Calculated properties

thermal atomic layer deposition of Mo on Mo(110) using Mo((CH$_3$)$_3$CN)2Cl$_2$ followed by H$_2$, doses: 10 Pa for 2 s then 100 Pa for 10 s, with 5 s purges by a mean-field microkinetic model on optB88-vdW//rev-vdW-DF2 (worse than guessing on published processes) (remark: this model missed its lab check; the model has no sink for the precursor's carbon, so any that stays limits growth; no growth of Mo, with solid C favoured; that may be false, as this functional puts deposition too far uphill; not yet steady) -> net Mo growth per cycle (300 °C) 0.0076 atoms/nm²
thermal ALD of Mo3Si on Si-terminated Mo3Si(110) from Mo(N(CH3)2)4, then SiH2I2, doses: 10 Pa for 2 s then 100 Pa for 10 s, with 5 s purges by a mean-field microkinetic model on optB88-vdW//rev-vdW-DF2 (worse than guessing on published processes) (remark: this model missed its lab check; growth from the precursor alone may be false; the model has no sink for the precursor's carbon, so any that stays limits growth; some by-products' volatility is assumed; saturation is unsure, as dense layers rebuild the surface; no growth of Mo3Si, with solid C favoured; that may be false, as this functional puts deposition too far uphill; the precursor alone deposits more if its residues can form a compound; not yet steady) -> net Mo growth per cycle (100 °C) 0.082 atoms/nm², net Si growth per cycle (100 °C) 0.16 atoms/nm²
MoSi$_2$ film grown by thermal ALD from successive MoCl$_4$, SiCl$_4$ and H$_2$ exposures, in that order, on Si-terminated tetragonal-phase MoSi$_2$(112), doses: 10 Pa for 2 s then 100 Pa for 10 s then 100 Pa for 10 s, with 5 s purges by a mean-field microkinetic model on optB88-vdW//rev-vdW-DF2 (worse than guessing on published processes) (remark: this model missed its lab check; some by-products' volatility is assumed; no growth of MoSi2, with solid MoCl2 favoured; that may be false, as this functional puts deposition too far uphill) -> net Mo growth per cycle (200 °C) 0.00 atoms/nm², net Si growth per cycle (200 °C) 0.00 atoms/nm²